α-quartz SiO2 [P3221], C on O's site next to Mg on Si's site, charge +1, C1 symmetry, local vibrational mode: the only one, mainly a stretch of O-C; RPBE at r2SCAN's lattice (remark: its lab check passed, but had no case like this; may lie within the host's longitudinal optical band); harmonic wavenumber for a supercell of 72 lattice sites with single-k-point sampling: 1240 cm-1
clean Si(001)-2×1, band of the Ge-P stretch of PH2 bonded to Ge (one mode per cell) at the reacting site after the step PH3(g) → PH2* + H* (at the two atoms of one dimer (bare Ge and bare Ge)), 2.4 nm² cell; PBEsol (remark: the product may have lower forms); ω_harm: 338 cm-1
carbon [Fd-3m], H–B complex (H(i)–B(C)), charge 0, C1 but nearly Cs symmetry, local vibrational mode: the 3rd highest of 3; r2SCAN; harmonic vibrational wavenumber: 1400 cm-1; harmonic local-mode frequency with boron-10 substituted for the defect's boron-11 atom: 1427 cm-1
baddeleyite-type hafnia, interstitial C (C(i)), charge +4, C1 symmetry, local vibrational mode: the 2nd highest of 4; HSE06 at r2SCAN's lattice (remark: its lab check passed, but had no case like this; the structure may be metastable in r2SCAN); harmonic vibrational wavenumber: 1080 cm-1
α-aluminum oxide [R-3c], H–vacancy complex (H(i)–V(O)), charge +1, C2 symmetry, local vibrational mode: the 3rd highest of 3; RPBE at r2SCAN's lattice (remark: the H fills the vacancy); harmonic vibrational wavenumber: 950 cm-1
gaseous SbF2, name: antimony difluoride; ωB97X-D3(BJ); harmonic vibrational frequency of mode 1 of 3 (ascending order): 206 cm-1; harmonic vibrational frequency of mode 2 of 3 (ascending order): 625 cm-1; harmonic vibrational frequency of mode 3 of 3 (ascending order): 646 cm-1
gaseous GaHBr⁻, singlet, anion of: bromohydridogallium; ωB97X-D3(BJ); harmonic vibrational frequency of mode 1 of 3 (ascending order): 181 cm-1; harmonic vibrational frequency of mode 2 of 3 (ascending order): 575 cm-1; harmonic vibrational frequency of mode 3 of 3 (ascending order): 1399 cm-1
cubic gallium arsenide, H–Si complex (H(i)–Si(As)), charge 0, nearly C3v symmetry, local vibrational mode: the 2nd highest of 6, an asymmetric Ga-Si-Ga stretch; PBEsol at r2SCAN's lattice; harmonic wavenumber for a supercell of 64 lattice sites with single-k-point sampling: 410 cm-1